Within r2SCAN meta-GGA, zirconium at the gallium position (ZrGa) in zinc-blende gallium monophosphide (charge +1, atom: P with 3 Ga at 2.38 Å and 1 Zr at 2.51 Å, 2.5 Å from the defect) is found to have a QTAIM atomic charge of P in the ground state of -1.02 e and a shift in the QTAIM atomic charge of P from its value in the defect-free crystal of -0.22 e.
Within r2SCAN meta-GGA, phosphorus in an interstitial position (P_i) in tungsten silicide (space group I4/mmm, No. 139) (preferred site, P with 4 Si and 3 W as neighbors, host Si displaced from regular lattice positions) is found to have a QTAIM atomic charge q(P) of -1.50 e and a P Bader volume of 14.8 Å3.